First-principles data

| Compound | Space group | Functional | Remark | Energy of mixing from SnSb and YSb in the Fm-3m structure [meV/atom] |
|---|---|---|---|---|
| YSnSb<sub>2</sub> | No. 123 | r2SCAN+rVV10 | doubtful: it includes the strain energy of another functional's geometry | 116.1 |